{"formula": "(10-10) surface of fluorinated wurtzite-type ZnO, 11.9 F atoms/nm²", "case": "top Zn atom (originally bonded to 4 F and 1 O) carrying 2 acac (the surface has 2 F fewer), 1.34 nm² surface cell", "xc": "r2SCAN+rVV10", "remark": "crowded by its periodic images; the surface is metastable, as it has a lower form", "Bader charge on Zn [e]": 1.39, "overall QTAIM (Bader) charge of the ligands [e]": -1.16, "displacement of the Zn atom away from the surface [Å]": 0.17, "bond length from the Zn atom to its nearest bonded surface atom [Å]": 1.93, "no. of Zn-surface bonds left": 2}
{"formula": "ZnF2 (110)", "case": "top Zn atom (originally bonded to 5 F) carrying 1 Cl (the surface has 1 F fewer), 1.65 nm² surface cell", "xc": "r2SCAN+rVV10", "Bader charge on Zn [e]": 1.49, "displacement of the Zn atom away from the surface [Å]": 0.07, "bond length from the Zn atom to its nearest bonded surface atom [Å]": 2.03, "no. of Zn-surface bonds left": 5}